Calculated properties

compound  space group  theory  remark  formation enthalpy [eV atom⁻¹]  measured
Ag2Al7La3  R-3m  optB88-vdW  doubtful: it includes the strain energy of another functional's geometry  -0.50  -
Ag2BeS4Sn  I-42m  DFT (PBEsol)  -  -0.43  -
AgSbH4F2  I4/mmm  DFT (PBEsol)  -  -0.42  -
SnGe2Si3C2  Cm  DFT (r2SCAN)  -  0.50  -
SbTaTi  I4/mmm  PET-OMat-S (machine-learned potential)  -  -0.30  -
Co2P2Zr  I4/mmm  hybrid DFT (HSE06)  doubtful: it includes the strain energy of another functional's geometry  -0.90  -
Ta2CSeS  P2/m  DFT-LDA  doubtful: it includes the strain energy of another functional's geometry  -0.95  -
ZrNbSn2Te4Se4  Pm  r2SCAN+D3(BJ)  -  -0.61  -
US2O9  P-1  DFT (r2SCAN)  -  -2.02  -
ordered MgSe0.8Te0.2  I-4m2  rVV10  -  -1.18  -
Co3NiSiGe  Pmn21  DFT (r2SCAN)  doubtful  -0.23  -
orthorhombic AgCNS  Pnnm  DFT (PBEsol)  -  0.25  AgCNS (thiocyanate, C2/c): formation enthalpy 21 kcal/mol (298 K)
ordered K0.5Na0.5Li2AgI4  Cm  hybrid DFT (HSE06)  -  -1.20  -
HfSnTi  P-62m  MACE-MPA-0 (machine-learned potential)  -  -0.34  -
ordered Hf0.5Zr0.5TaSi  I4mm  rev-vdW-DF2  doubtful: it includes the strain energy of another functional's geometry  -0.68  -
As2Mg2Y  P-3m1  PET-MAD-S 1.6 (machine-learned potential)  -  -1.05  -